Calculated properties

thermal atomic layer deposition of copper on Cu(111) with copper acetylacetonate (Cu(acac)2) followed by NH₃ and then H₂, doses: 10 Pa for 2 s then 100 Pa for 10 s then 100 Pa for 10 s, with 5 s purges, acac: acetylacetonate
functional: a mean-field microkinetic model on r²SCAN+rVV10//rev-vdW-DF2 (worse than guessing on published processes)
remark: this model missed its lab check; the precursor already loosens a ligand as it lands; the model has no sink for the precursor's carbon, so any that stays limits growth; self-limited growth
net Cu GPC at 100 °C: 0.42 atoms/nm²
net Cu GPC at 200 °C: 0.84 atoms/nm²
net Cu GPC at 300 °C: 3.1 atoms/nm²
net Cu GPC at 400 °C: 3.2 atoms/nm²